r²SCAN+D3(BJ) run on monoclinic Ba₂Zn₃CdO₆ in C2, #5 (remark: doubtful: it includes the strain energy of another functional's geometry) finished: formation energy per atom = -2.01 eV per atom